Crystal; Case; Method; Remark; Result
pair of neutral B and Tc atoms in vacuum; lowest electronic state found, relative to the separate atoms; scalar-relativistic Hartree-Fock; not checked against measurements; "interaction energy (0.4 Å apart) 875.1 eV; interaction energy (0.45 Å apart) 631.9 eV; interaction energy (0.5 Å apart) 468.1 eV; interaction energy (0.6 Å apart) 271.5 eV; interaction energy (0.7 Å apart) 161.8 eV; interaction energy (0.8 Å apart) 96.55 eV"
pair of neutral Se and Ru atoms in vacuum; lowest electronic state found, relative to the separate atoms; scalar-relativistic ωB97M-V; not checked against measurements; "interaction energy (0.3 Å apart) 9309.4 eV; interaction energy (0.35 Å apart) 6205.1 eV; interaction energy (0.4 Å apart) 4338.9 eV; interaction energy (0.45 Å apart) 3144.8 eV; interaction energy (0.5 Å apart) 2243.8 eV; interaction energy (0.6 Å apart) 1198.5 eV"
pair of neutral Be and Ir atoms in vacuum; lowest electronic state found, relative to the separate atoms; scalar-relativistic r2SCAN; "not checked against measurements; lacks spin-orbit coupling, which matters here"; "interaction energy (1.3 Å apart) 5.870 eV; interaction energy (1.4 Å apart) 2.027 eV; interaction energy (1.5 Å apart) -0.384 eV; interaction energy (1.6 Å apart) -1.844 eV"
pair of neutral S and Te atoms in vacuum; lowest electronic state found, relative to the separate atoms; scalar-relativistic ωB97M-V; not checked against measurements; "interaction energy (0.7 Å apart) 542.8 eV; interaction energy (0.8 Å apart) 334.5 eV; interaction energy (0.9 Å apart) 215.4 eV; interaction energy (1 Å apart) 143.5 eV; interaction energy (1.1 Å apart) 97.14 eV; interaction energy (1.2 Å apart) 65.42 eV"
an isolated pair of neutral Ti and W atoms; lowest electronic state found, relative to the separate atoms; scalar-relativistic PBE0; not checked against measurements; "interaction energy (0.3 Å apart) 9124.0 eV; interaction energy (0.35 Å apart) 6084.3 eV; interaction energy (0.4 Å apart) 4153.1 eV; interaction energy (0.45 Å apart) 2895.5 eV; interaction energy (0.5 Å apart) 2070.7 eV; interaction energy (0.6 Å apart) 1128.6 eV"
pair of neutral Sr and Sn atoms in vacuum; lowest electronic state found, relative to the separate atoms; scalar-relativistic r2SCAN; not checked against measurements; "interaction energy (0.7 Å apart) 961.6 eV; interaction energy (0.8 Å apart) 580.6 eV; interaction energy (0.9 Å apart) 359.2 eV; interaction energy (1 Å apart) 231.4 eV; interaction energy (1.1 Å apart) 154.3 eV; interaction energy (1.2 Å apart) 105.3 eV"
pair of neutral He and Rb atoms in vacuum; lowest electronic state found, relative to the separate atoms; scalar-relativistic LDA; not checked against measurements; "interaction energy (0.3 Å apart) 655.7 eV; interaction energy (0.35 Å apart) 473.0 eV; interaction energy (0.4 Å apart) 352.0 eV; interaction energy (0.45 Å apart) 265.7 eV; interaction energy (0.5 Å apart) 202.3 eV; interaction energy (0.6 Å apart) 120.7 eV"
pair of neutral He and Ba atoms in vacuum; lowest electronic state found, relative to the separate atoms; scalar-relativistic PBE0; not checked against measurements; "interaction energy (0.1 Å apart) 7459.6 eV; interaction energy (0.125 Å apart) 5172.7 eV; interaction energy (0.15 Å apart) 3794.1 eV; interaction energy (0.2 Å apart) 2260.4 eV; interaction energy (0.25 Å apart) 1442.0 eV; interaction energy (0.3 Å apart) 962.9 eV"
pair of neutral Co and Cu atoms in vacuum; lowest electronic state found, relative to the separate atoms; scalar-relativistic r2SCAN; "not checked against measurements; r2SCAN's free Co atom has a configuration that isn't the lowest in CCSD(T)"; "interaction energy (1.5 Å apart) 5.419 eV; interaction energy (1.6 Å apart) 2.415 eV; interaction energy (1.8 Å apart) -0.643 eV; interaction energy (2 Å apart) -1.738 eV"
pair of neutral Rb and Te atoms in vacuum; lowest electronic state found, relative to the separate atoms; scalar-relativistic Hartree-Fock; not checked against measurements; "interaction energy (1.3 Å apart) 83.82 eV; interaction energy (1.4 Å apart) 59.03 eV; interaction energy (1.5 Å apart) 41.75 eV; interaction energy (1.6 Å apart) 29.77 eV; interaction energy (1.8 Å apart) 15.69 eV; interaction energy (2 Å apart) 8.301 eV"
pair of neutral Ne and Ti atoms in vacuum; lowest electronic state found, relative to the separate atoms; scalar-relativistic PBE0; not checked against measurements; "interaction energy (1.5 Å apart) 5.264 eV; interaction energy (1.6 Å apart) 3.359 eV; interaction energy (1.8 Å apart) 1.470 eV; interaction energy (2 Å apart) 0.764 eV; interaction energy (2.2 Å apart) 0.423 eV; interaction energy (2.4 Å apart) 0.271 eV"
pair of neutral Na and Ba atoms in vacuum; lowest electronic state found, relative to the separate atoms; scalar-relativistic CCSD(T); not checked against measurements; "interaction energy (1.1 Å apart) 75.94 eV; interaction energy (1.2 Å apart) 54.39 eV; interaction energy (1.3 Å apart) 39.77 eV; interaction energy (1.4 Å apart) 29.33 eV; interaction energy (1.5 Å apart) 21.68 eV; interaction energy (1.6 Å apart) 15.97 eV"
an isolated pair of neutral Ge and Sn atoms; lowest electronic state found, relative to the separate atoms; scalar-relativistic LDA; not checked against measurements; "interaction energy (0.3 Å apart) 9686.6 eV; interaction energy (0.35 Å apart) 6514.6 eV; interaction energy (0.4 Å apart) 4595.8 eV; interaction energy (0.45 Å apart) 3257.5 eV; interaction energy (0.5 Å apart) 2321.0 eV; interaction energy (0.6 Å apart) 1275.0 eV"
an isolated pair of neutral He and W atoms; lowest electronic state found, relative to the separate atoms; scalar-relativistic LDA; "not checked against measurements; lacks spin-orbit coupling, which matters here"; "interaction energy (1.2 Å apart) 7.471 eV; interaction energy (1.3 Å apart) 4.541 eV; interaction energy (1.4 Å apart) 2.794 eV; interaction energy (1.5 Å apart) 1.793 eV; interaction energy (1.6 Å apart) 1.250 eV; interaction energy (1.8 Å apart) 0.713 eV"
pair of neutral Ag and Bi atoms in vacuum; lowest electronic state found, relative to the separate atoms; scalar-relativistic ωB97M-V; "not checked against measurements; lacks spin-orbit coupling, which matters here"; "interaction energy (2 Å apart) 2.845 eV; interaction energy (2.2 Å apart) -0.003 eV; interaction energy (2.4 Å apart) -1.155 eV"
pair of neutral Be and B atoms in vacuum; lowest electronic state found, relative to the separate atoms; scalar-relativistic ωB97M-V; not checked against measurements; "interaction energy (1.2 Å apart) 4.022 eV; interaction energy (1.3 Å apart) 1.978 eV; interaction energy (1.4 Å apart) 0.709 eV; interaction energy (1.5 Å apart) -0.009 eV"
pair of neutral Ti and Os atoms in vacuum; lowest electronic state found, relative to the separate atoms; scalar-relativistic LDA; "not checked against measurements; lacks spin-orbit coupling, which matters here"; "interaction energy (1 Å apart) 122.0 eV; interaction energy (1.1 Å apart) 69.03 eV; interaction energy (1.2 Å apart) 36.75 eV; interaction energy (1.3 Å apart) 17.01 eV; interaction energy (1.4 Å apart) 5.156 eV; interaction energy (1.5 Å apart) -1.726 eV"
pair of neutral Cr and Ge atoms in vacuum; lowest electronic state found, relative to the separate atoms; scalar-relativistic MP2; not checked against measurements; "interaction energy (2 Å apart) 0.155 eV; interaction energy (2.2 Å apart) -0.782 eV"
pair of neutral Ne and V atoms in vacuum; lowest electronic state found, relative to the separate atoms; scalar-relativistic LDA; not checked against measurements; "interaction energy (0.9 Å apart) 66.92 eV; interaction energy (1 Å apart) 44.18 eV; interaction energy (1.1 Å apart) 28.46 eV; interaction energy (1.2 Å apart) 17.84 eV; interaction energy (1.3 Å apart) 11.04 eV; interaction energy (1.4 Å apart) 6.825 eV"
pair of neutral K and Cd atoms in vacuum; lowest electronic state found, relative to the separate atoms; scalar-relativistic Hartree-Fock; not checked against measurements; "interaction energy (0.6 Å apart) 959.8 eV; interaction energy (0.7 Å apart) 563.2 eV; interaction energy (0.8 Å apart) 338.4 eV; interaction energy (0.9 Å apart) 213.5 eV; interaction energy (1 Å apart) 141.0 eV; interaction energy (1.1 Å apart) 96.18 eV"
pair of neutral Be and Ne atoms in vacuum; lowest electronic state found, relative to the separate atoms; scalar-relativistic Hartree-Fock; not checked against measurements; "interaction energy (2 Å apart) 0.822 eV; interaction energy (2.2 Å apart) 0.554 eV; interaction energy (2.4 Å apart) 0.360 eV; interaction energy (2.6 Å apart) 0.227 eV; interaction energy (2.8 Å apart) 0.140 eV; interaction energy (3 Å apart) 0.086 eV"
an isolated pair of neutral V and In atoms; lowest electronic state found, relative to the separate atoms; scalar-relativistic MP2; not checked against measurements; "interaction energy (1.3 Å apart) 44.30 eV; interaction energy (1.4 Å apart) 29.22 eV; interaction energy (1.5 Å apart) 20.13 eV; interaction energy (1.8 Å apart) 5.418 eV; interaction energy (2 Å apart) 1.811 eV; interaction energy (2.2 Å apart) 0.268 eV"
pair of neutral K and W atoms in vacuum; lowest electronic state found, relative to the separate atoms; scalar-relativistic r2SCAN; "not checked against measurements; lacks spin-orbit coupling, which matters here"; interaction energy (2.8 Å apart) -0.679 eV
pair of neutral Mg and Ba atoms in vacuum; lowest electronic state found, relative to the separate atoms; scalar-relativistic LDA; not checked against measurements; "interaction energy (1.1 Å apart) 87.25 eV; interaction energy (1.2 Å apart) 63.84 eV; interaction energy (1.3 Å apart) 46.61 eV; interaction energy (1.4 Å apart) 33.72 eV; interaction energy (1.5 Å apart) 24.35 eV; interaction energy (1.6 Å apart) 17.63 eV"